Simulation summary

Compound  System  Method  Remark  Result
amorphous InGaZnO4  In atom (neighbours O at 2.10, 2.14, 2.19, 2.21 and 2.25 Å; nearest metal In at 3.23 Å; 4.96 Å from the defect) at an O vacancy (charge +1; the missing O was bonded to 1 In, 1 Ga and 2 Zn; nearest metals Ga at 1.9 Å, Zn at 2.2 Å, Zn at 2.3 Å, In at 2.5 Å and Zn at 3.3 Å)  r2SCAN  a learned potential made the glass; it may ionize in a larger cell; this form is never the stable one in HSE06  site-projected s spin magnetisation (PAW sphere) 0.008 electrons; α minus β p-electron population in the atom's PAW sphere 0.003 electrons; on-site d spin population (PAW sphere) 0.000 electrons
amorphous In-Ga-Zn oxide (In:Ga:Zn = 1:3:6)  Zn atom (neighbours O at 1.95, 2.00, 2.02 and 2.10 Å; nearest metal Ga at 2.61 Å; 1.98 Å from the defect) at an O vacancy (charge +1; the missing O was bonded to 1 Ga and 3 Zn; nearest metals Ga at 1.6 Å, Zn at 2.0 Å, Zn at 2.0 Å, Zn at 2.6 Å and Zn at 3.5 Å)  LAK on r2SCAN geometries  a learned potential made the glass; this form is never the stable one in HSE06  site-projected s spin magnetisation (PAW sphere) -0.002 electrons; α minus β p-electron population in the atom's PAW sphere -0.001 electrons; on-site d spin population (PAW sphere) 0.004 electrons
amorphous indium gallium zinc oxide with an atomic ratio of In:Ga:Zn = 1:4:1  H atom (neighbours Zn at 2.04 Å (which has 5 O), Ga at 2.14 Å (5 O); nearest O at 2.18 and 2.36 Å) with the most spin in its sphere at interstitial H (charge 0; as H on metal; nearest metals Zn at 2.0 Å, Ga at 2.1 Å, Ga at 2.6 Å, Ga at 2.9 Å and Ga at 3.2 Å)  HSE06 on r2SCAN geometries  a learned potential made the glass; this form is never the stable one in HSE06  site-projected s spin magnetisation (PAW sphere) 0.308 electrons
amorphous In-Ga-Zn oxide (In:Ga:Zn = 5:1:6)  O atom (neighbours Ga at 1.84 Å (which has 4 O), Zn at 1.95 Å (3 O), In at 2.10 Å (5 O); 2.49 Å from the defect) at an O vacancy holding two H (charge +1; as two H on metals; the missing O was bonded to 4 Zn; nearest metals Zn at 1.8 Å, Zn at 1.9 Å, Zn at 1.9 Å, Zn at 2.1 Å and Ga at 3.5 Å)  r2SCAN  a learned potential made the glass; the structure isn't a minimum in HSE06; this form is never the stable one in HSE06  site-projected s spin magnetisation (PAW sphere) 0.002 electrons; α minus β p-electron population in the atom's PAW sphere 0.030 electrons
amorphous indium gallium zinc oxide with an atomic ratio of In:Ga:Zn = 10:1:1  O atom (neighbours In at 2.05 Å (which has 3 O), In at 2.08 Å (6 O), In at 2.15 Å (5 O); 4.97 Å from the defect) at an O vacancy holding one H (charge 0; as H on metal; the missing O was bonded to 3 In; nearest metals In at 2.1 Å, In at 2.1 Å, In at 3.1 Å, In at 3.7 Å and Ga at 3.7 Å)  LAK on r2SCAN geometries  a learned potential made the glass; it may ionize in a larger cell; this form is never the stable one in HSE06  site-projected s spin magnetisation (PAW sphere) 0.007 electrons; α minus β p-electron population in the atom's PAW sphere 0.040 electrons
amorphous indium gallium zinc oxide with an atomic ratio of In:Ga:Zn = 1:2:1  Zn atom (neighbours O at 1.84, 1.91 and 1.99 Å; nearest metal Ga at 2.73 Å; 2.0 Å from the defect) at an O vacancy (charge +1; the missing O was bonded to 1 In, 1 Ga and 1 Zn; nearest metals In at 1.9 Å, Zn at 2.0 Å, Ga at 2.6 Å, Ga at 3.7 Å and Ga at 3.9 Å)  LAK on r2SCAN geometries  a learned potential made the glass; this form is never the stable one in HSE06  site-projected s spin magnetisation (PAW sphere) -0.007 electrons; α minus β p-electron population in the atom's PAW sphere 0.006 electrons; on-site d spin population (PAW sphere) 0.030 electrons
amorphous indium gallium zinc oxide with an atomic ratio of In:Ga:Zn = 1:3:2  O atom (neighbours Ga at 1.88 Å (which has 4 O), Zn at 2.05 Å (4 O), Zn at 2.10 Å (5 O), Zn at 2.14 Å (5 O); 2.47 Å from the defect) at an O vacancy (charge +1; the missing O was bonded to 3 Ga; nearest metals Ga at 1.7 Å, Ga at 1.7 Å, Zn at 3.1 Å, Ga at 3.3 Å and Zn at 3.3 Å)  LAK on r2SCAN geometries  a learned potential made the glass; this form is never the stable one in HSE06  site-projected s spin magnetisation (PAW sphere) 0.006 electrons; α minus β p-electron population in the atom's PAW sphere 0.053 electrons
amorphous indium gallium zinc oxide with an atomic ratio of In:Ga:Zn = 4:1:1  In atom (neighbours O at 2.16, 2.18, 2.25, 2.26 and 2.29 Å; nearest metal Ga at 3.03 Å; 1.85 Å from the defect) with the most spin in its sphere at an O vacancy (charge +1; the missing O was bonded to 2 In and 1 Ga; nearest metals In at 1.9 Å, In at 2.0 Å, Ga at 2.8 Å, In at 3.2 Å and In at 4.0 Å)  r2SCAN  a learned potential made the glass; it may ionize in a larger cell; this form is never the stable one in HSE06  site-projected s spin magnetisation (PAW sphere) 0.075 electrons; α minus β p-electron population in the atom's PAW sphere 0.043 electrons; on-site d spin population (PAW sphere) 0.009 electrons